Simulation summary

DFT-PBEsol run on ZrHfN2 (space group P-3m1), -1.5% uniaxial strain along [11-20] finished: electronic density of states near the Fermi level (within about 0.2 eV) = 0.281 states/eV per atom
PET-OMat-S (machine-learned potential) run on Pd2Ni2PtSi3 (space group Pm) finished: lowest optical-branch frequency at the BZ center (negative for an imaginary mode) = 72.49 1/cm
HSE06@PBE run on K3GaSe3 (space group P21/c), -3% biaxial strain in the (010) plane finished: calculated electronic band gap = 2.95 eV
MACE-MPA-0 (machine-learned potential) run on Ni2GeSi (space group Pmn21) finished: heat of formation = -0.41 eV/atom
DFT-PBEsol run on SnHfPb2O6 (space group P4/mmm) finished: calculated direct band gap = 2.436 eV
PET-MAD-S 1.6 (machine-learned potential) run on TiHf3O8 (space group I-42m), +1.2% uniaxial strain along [110] finished: strain-induced change in total energy = 0.032 meV per atom, uniaxial stress (tension positive) = 0.331 GPa
DFT-PBE run on 6H-ZnS, -4.5% uniaxial strain along [0001], other dimensions held finished: average nearest-neighbour interatomic distance = 2.309 Å, minimum distance from S to its nearest neighbors = 2.307 Å, largest S–ligand distance in the first coordination shell = 2.330 Å
DFT-PBE run on LiBSe2 (space group P3m1), +3% biaxial strain in the (0001) plane finished: volume per atom = 19.5 A^3/atom
DFT-PBE run on Ga7PAs6 (space group R3m) finished: length of lattice vector a = 4.039 Å, lattice parameter c = 69.22 Å, crystal density = 4.934 g/cm^3, average nearest-neighbour interatomic distance = 2.463 Å
EAM (force field) run on Mo3W2Ta2 (space group C2/m) finished: volume per atom = 16.3 A^3/atom
DFT-PBE run on α-Al2O3 (space group R-3c), -1.2% biaxial strain in the (0001) plane finished: low-frequency dielectric constant = 10.3 [measured: unstrained Al2O3 (α, corundum, R-3c): static permittivity = 9.8]
DFT-PBEsol run on Sn3CO8 (space group Cmmm) finished: heat of formation = -0.96 eV/atom
MACE-MPA-0 (machine-learned potential) run on GaInN2 (space group P4/mmm) finished: volume per atom = 11.5 A^3/atom
rSCAN run on Ga4As (space group P-43m) (remark: doubtful: it includes the strain energy of another functional's geometry) finished: heat of formation = 0.19 eV/atom
DFT-PBEsol run on CoMnP (space group Pnma) finished: heat of formation = -0.72 eV/atom
GFN1-xTB (tight binding) run on SnSi5C6 (space group P31m) (remark: without LO-TO splitting) finished: maximum zone-center phonon frequency (no LO-TO splitting) = 806 1/cm